First-principles data

We ran PBEsol ΔSCF on r²SCAN+rVV10 geometries on a C atom (bonded to 3 H and N; one of 2 alike) of intact adsorbed HNMe2 on bare amorphous Al2O3 (coverage 0.90 per nm²) (remark: one small patch, and a learned potential made the glass) and found that its C 1s binding energy (referenced to the vacuum level of the adsorbate-free surface, calibrated to one measured line) is 292.20 eV.

We ran RPBE ΔSCF on r²SCAN+rVV10 geometries on a C atom (bonded to H, 2 C and Hf, and to Ru of the surface) of intact adsorbed Hf(MeCp)2Me(OMe) on clean Ru(0001) surface (coverage 0.63 per nm²) (remark: its lab check passed, but had no case like this; partly dissociated, with a bond stretched by over 18%; at best metastable, as a reacted form is lower) and found that its C 1s binding energy (referenced to the Fermi level, calibrated to one measured line) is 284.51 eV.